First-principles data

## WF6 adsorbed on amorphous Si3N4 with 4.3 F and 4.3 NH per nm², coverage 0.86 per nm², reacted: split into WF5 (on N) and F (on Si), 1 W-F bond opened
RPBE-D3//r2SCAN+rVV10 results
remark: not checked against measurements; one small patch, and a learned potential made the glass; the surface is metastable, as it has a lower form; other products may be lower
reactive adsorption energy relative to the gas-phase molecule (negative = exothermic): -0.86 eV

## Ta(NMe2)5 adsorbed on Ge(100)-(2×1), with one OH and one H on each dimer, and every OH on the same side of the row, coverage 0.78 per nm², reacted: split into TaC8H25N4O (with OH from the surface, unbound) and C2H6N (on Ge), 1 Ta-N bond opened
HSE06-D3//r2SCAN+rVV10 results
remark: not checked against measurements; other products may be lower
reactive adsorption energy relative to the gas-phase molecule (negative = exothermic): -1.33 eV

## XeF2 adsorbed on Si(111), with one Cl on each top Si atom, coverage 0.87 per nm², reacted: split into Xe (unbound) and 2 × F (on Si), 2 Xe-F bonds opened
rev-vdW-DF2//r2SCAN+rVV10 results
remark: not checked against measurements; other products may be lower
reactive adsorption energy relative to the gas-phase molecule (negative = exothermic): -4.44 eV

## ClF₃ adsorption on clean P6_3mc ZnO(10-10), coverage 0.75 per nm², reacted: split into F2Cl (on O and Zn) and F (on Zn), 1 Cl-F bond opened
RPBE-D3//r2SCAN+rVV10 results
remark: not checked against measurements; other products may be lower
reactive adsorption energy relative to the gas-phase molecule (negative = exothermic): -2.55 eV

## Sn(NMe2)4 adsorbed on bare Cu(100), coverage 0.99 per nm², reacted: split into SnC6H18N3 (on Cu) and C2H6N (on Cu), 1 Sn-N bond opened
r2SCAN+rVV10 results
remark: this method missed its lab check; other products may be lower
reactive adsorption energy relative to the gas-phase molecule (negative = exothermic): -3.59 eV

## Si2H6 adsorbed on fluorinated rutile TiO2(110), with 5.2 terminal F and 5.2 bridging F per nm², coverage 0.87 per nm², reacted: split into SiH2F2 (with F2 from the surface, unbound) and SiH4 (unbound), 1 Si-H and 1 Si-Si bonds opened and 1 Si-H bond formed
RPBE-D3//r2SCAN+rVV10 results
remark: not checked against measurements; electrons probably enter the slab's conduction band, so it's sensitive to the cell and method; depends on the slab's thickness; the surface is metastable, as it has a lower form; other products may be lower
reactive adsorption energy relative to the gas-phase molecule (negative = exothermic): -2.58 eV

## SiH₂I₂ adsorbed on fluorinated bixbyite In₂O₃(111) with 3.4 bridging F per nm², coverage 0.56 per nm², reacted: split into SiH2I (on O) and I (on In), 1 I-Si bond opened
HSE06-D3//r2SCAN+rVV10 results
remark: not checked against measurements; other products may be lower
reactive adsorption energy relative to the gas-phase molecule (negative = exothermic): -2.72 eV

## HNMe2 adsorbed on hydroxylated α-Al2O3(0001), with 5.1 terminal OH and 5.1 bridging OH per nm², coverage 0.73 per nm², reacted: C2H8N (with H from the surface, unbound)
HSE06-D3//r2SCAN+rVV10 results
remark: not checked against measurements; other products may be lower
reactive adsorption energy relative to the gas-phase molecule (negative = exothermic): -1.97 eV

## acetylacetone (enol) adsorbed on AlN(10-10), with one NH2 on each top Al and one H on each top N, coverage 1.08 per nm², reacted: split into C5H7O2 (unbound) and H (on N), 1 O-H bond opened
rev-vdW-DF2//r2SCAN+rVV10 results
remark: not checked against measurements; other products may be lower
reactive adsorption energy relative to the gas-phase molecule (negative = exothermic): -1.06 eV

## EtSH adsorbed on GaAs(110), with one OH on each top Ga and one H on each top As, coverage 0.74 per nm², reacted: split into C2H5S (on Ga) and H (on O), 1 S-H bond opened
rev-vdW-DF2//r2SCAN+rVV10 results
remark: not checked against measurements; the surface is metastable, as it has a lower form; other products may be lower
reactive adsorption energy relative to the gas-phase molecule (negative = exothermic): -0.75 eV

## atomic N adsorbed on hydroxylated monoclinic ZrO2(-111), with 2.3 terminal OH, 2.3 bridging OH and 2.3 H2O per nm², coverage 0.75 per nm², reacted: NOH2 (with H2O from the surface, on Zr)
HSE06-D3//r2SCAN+rVV10 results
remark: not checked against measurements; other products may be lower
reactive adsorption energy relative to the gas-phase molecule (negative = exothermic): -1.99 eV

## OH adsorbed on GaN(10-10), with one OH on each top Ga and one H on each top N, coverage 1.01 per nm², reacted: OH2 (with H from the surface, unbound)
r2SCAN+rVV10 results
remark: not checked against measurements; other products may be lower
reactive adsorption energy relative to the gas-phase molecule (negative = exothermic): -1.13 eV